DFT results

monoclinic AgCl4KMg (P21/m, #11) was studied in r2SCAN+rVV10, where its atomic volume equals 25.5 Å³ per atom.
Within r2SCAN meta-GGA, orthorhombic In2Ir3SnY3 (Amm2, #38) is found to have an absorptive part ε_2 of the interband dielectric function averaged from 800 to 2500 nm of 36.
monoclinic As2CoRhTi2 (Pm, #6) was studied in r2SCAN meta-GGA, where its shortest Ti–Co bond length equals 2.38 Å, its shortest Co–As bond length equals 2.39 Å and its shortest Ti–Rh bond length equals 2.49 Å.
monoclinic Br2Cl2W (C2/m, #12) was studied in r2SCAN+U+rVV10, where its conduction-band effective mass equals 3.50 m_e.
Within r2SCAN meta-GGA, EuHfS3 (Pnma) is found to have an elastic stiffness C44 of 31.6 GPa, an elastic stiffness C55 of 50.9 GPa and an elastic stiffness C66 of 48.9 GPa.
cubic CoFeScTa (F-43m, #216) was studied in r2SCAN meta-GGA, where its real relative permittivity (n² − k²) at 633 nm equals 11 and its ε″(633 nm) equals 26.
Within r2SCAN meta-GGA, tetragonal AmCuO6Ra2 (I4/mmm, #139) is found to have a Cu spin moment magnitude (with SOC) of 0.52 μ_B and an Am spin moment magnitude (with SOC) of 3.14 μ_B.
Within r2SCAN+U, orthorhombic BaFeO4Sr (Cmcm, #63) is found to have a log-log slope of magnetic moment versus volume of 0.18 and a hydrostatic bulk modulus of 111 GPa.